{"compound": "Mn2FePtNi2 intermetallic", "space_group": "P4mm", "method": "DFT-HSE06", "remark": "doubtful: it includes the strain energy of another functional's geometry", "ΔHf [eV per atom]": -0.40}
{"compound": "CdAlSbSe", "space_group": "R3m", "method": "DFT-r2SCAN", "hole effective mass (harmonic mean over directions) [m_0]": 0.212}
{"compound": "MgNi2Cu3", "space_group": "R-3m", "method": "r²SCAN+rVV10", "density of states within about 0.4 eV of the Fermi energy [states/eV per atom]": 0.610}
{"compound": "magnesium scandium indium nitride MgSc2InN", "space_group": "P4/mmm", "system": "O on the N site, 1 out of 8", "method": "DFT-r2SCAN", "length of lattice vector a [Å]": 4.447, "length of lattice vector c [Å]": 4.352, "average bond length at the dopant site (6 nearest neighbors) [Å]": 2.243, "volume change per atom [%]": -0.053}
{"compound": "Zr2TiGeO8", "space_group": "Imm2", "system": "neutral Li interstitial defect, 36-atom supercell", "method": "DFT-r2SCAN", "maximum displacement of a host atom from its unrelaxed position [Å]": 0.265}
{"compound": "Si7C3", "space_group": "Cm", "system": "Bi on the Si site (site 4 of 7), 1 out of 21", "method": "SG4", "density of states within about 0.4 eV of the Fermi energy [states/eV per atom]": 0.114}
{"compound": "Ti2ZnSn intermetallic", "space_group": "I4/mmm", "system": "(100) surface plane, d_slab = 8.0 Å", "method": "rVV10", "remark": "doubtful: it includes the strain energy of another functional's geometry", "γ_surf [J m⁻²]": 1.46}
{"compound": "rhodium indium gallium sulfide Rh3InGaS2", "space_group": "R-3m", "method": "rev-vdW-DF2", "volume per atom [A^3/atom]": 17.3}
{"compound": "CrPt5 intermetallic", "space_group": "P4/mmm", "system": "(110) surface plane, d_slab = 3.8 Å", "method": "DFT-r2SCAN", "density of states within about 0.2 eV of the Fermi energy [states/eV per atom]": 1.136, "DOS spin polarization near EF [%]": 19.87, "highest spin moment of any atom [Bohr magnetons]": 3.649}
{"compound": "CsRb4Br5", "space_group": "Immm", "system": "(100) surface, 9.8 Å film", "method": "DFT-PBEsol", "γ_surf [J m⁻²]": 0.20}
{"compound": "titanium molybdenum carbide TiMoC", "space_group": "R3m", "system": "N on the C site (site 2 of 2), 1 out of 8", "method": "r²SCAN+SOC", "density of states within about 0.4 eV of the Fermi energy [states/eV per atom]": 0.672}
{"compound": "barium ruthenium aluminum oxide Ba2RuAlO6", "space_group": "Fm-3m", "method": "DFT-r2SCAN", "remark": "not the ground state", "νH": 0.254, "polycrystalline longitudinal sound velocity [km s⁻¹]": 6.815, "aggregate shear-wave velocity VS [km s⁻¹]": 3.911, "elastic Debye temperature θD [K]": 560.1}
{"compound": "titanium aluminum carbide Ti3AlC2", "space_group": "P6_3/mmc", "system": "Sb on the Ti site (3-fold site), 1 out of 24", "method": "DFT-r2SCAN", "substitution energy [eV]": 4.81}
{"compound": "NbAu6Zn intermetallic", "space_group": "P4/mmm", "method": "DFT (LDA)", "density of states within about 0.4 eV of the Fermi energy [states/eV per atom]": 0.834}
{"compound": "Ti2Ru3RhAl2 intermetallic", "space_group": "Pmm2", "system": "neutral Rh monovacancy, 32-atom cell, chemical potentials of the pure elements", "method": "DFT-r2SCAN", "formation energy E_f [eV]": 2.97}
{"compound": "CoCu4NiAl6 intermetallic", "space_group": "P2/m", "method": "MACE-MPA-0 (machine-learned potential)", "aggregate shear-wave velocity VS [km s⁻¹]": 2.591, "elastic Debye temperature θD [K]": 374.1}
{"compound": "Cs2FeNiC6N6", "space_group": "Fm-3m", "system": "neutral antisite N on the C sublattice, 32-atom supercell", "method": "PBEsol+DMFT", "max. long-lived d moment (PM state) [Bohr magnetons]": 1.794, "maximum instantaneous local moment of a d shell [Bohr magnetons]": 1.871}
{"compound": "Ca3Sn intermetallic", "space_group": "P6_3/m", "system": "neutral Ca monovacancy, 24-atom supercell", "method": "DFT-HSE06", "density of states within about 0.4 eV of the Fermi energy [states/eV per atom]": 0.257}
{"compound": "KZn2BO3Br2", "space_group": "R32", "system": "Cd on the Zn site, 1 out of 14", "method": "DFT-r2SCAN", "length of lattice vector a [Å]": 4.981, "length of lattice vector c [Å]": 28.50, "average bond length at the dopant site (3 nearest neighbors) [Å]": 2.167, "volume change per atom [%]": 1.068}
{"compound": "TaPt intermetallic", "space_group": "Pmma", "method": "BLYP", "density of states within about 0.4 eV of the Fermi energy [states/eV per atom]": 0.571}
{"compound": "calcium indium antimonide Ca4InSb", "space_group": "P4/mmm", "system": "(101) surface plane, d_slab = 12.9 Å", "method": "DFT-PBEsol", "density of states within about 0.2 eV of the Fermi energy [states/eV per atom]": 0.327}
{"compound": "Ti3Ni4 intermetallic", "space_group": "R-3", "system": "Rh on the Ni site (14-fold site), 1 out of 16", "method": "DFT-PBEsol", "density of states within about 0.4 eV of the Fermi energy [states/eV per atom]": 0.849}
{"compound": "Hf3Zr2C3N2", "space_group": "P1", "system": "neutral antisite Hf on the Zr sublattice (site 1 of 2), 30-atom cell, chemical potentials of the pure elements", "method": "PET-OMat-S (machine-learned potential)", "formation energy E_f [eV]": -0.13}
{"compound": "Cu3AsTe4", "space_group": "I-42m", "system": "neutral antisite As on the Te sublattice, 32-atom cell, chemical potentials of the pure elements", "method": "DFT-PBEsol", "formation energy E_f [eV]": 0.43}